Calculated properties

At the r2SCAN level, Ca2Nb2O7 in C2/m, No. 12 (+1% biaxial strain in the (001) plane) (remark: doubtful) shows a conduction-band effective mass of 2.36 m0.

According to HLE16, CuAlS2 in P42/m, No. 84 has a directional harmonic mean hole mass ⟨1/mh*⟩⁻¹ of 3.247 m0. Measurements on CuAlS2 (I-42d) find a hole mass of 1.1 m_e (single crystal, heavy holes, topmost valence band V1, from exciton translation mass 1.0-1.3, exciton reflectivity analysis).

According to PET-OMat-S (machine-learned potential), Zr2PtCo3Si4 in P-4m2, No. 115 (remark: without LO-TO splitting) has a highest phonon wavenumber at q = 0 (without LO–TO splitting) of 481 1/cm.

According to PBEsol, NbWMo6 in P4/mmm has a volume of 15.6 A^3/atom.

According to MACE-MPA-0 (machine-learned potential), BiGa2FeO6 in R3 (on the lattice of BiIn2FeO6) (remark: doubtful) has a B0 of 101 GPa.

At the r2SCAN level, ordered ScMn2Si0.5Ge0.5C in Amm2, No. 38 shows a magnetic moment of 0.69 μB per atom.

According to r2SCAN, TaNb5Mo6 in Immm, No. 71 (+3% biaxial strain in the (100) plane) has a length of lattice vector a of 4.413 Å, a lattice parameter b of 6.636 Å, a cell length c of 14.06 Å, a crystallographic density Dx of 9.851 g/cc, a nearest-neighbor distance averaged over all atoms of 2.760 Å and a min. Ta–1NN distance of 2.763 Å.

According to SevenNet-l3i5 (machine-learned potential), TiMn2P2 in I4/mmm, No. 139 (remark: doubtful: it relaxed to a cell whose proportions differ from the given one's by over 8%) has a lowest Γ-point phonon frequency excluding acoustic modes (imaginary reported as negative) of 97.91 1/cm.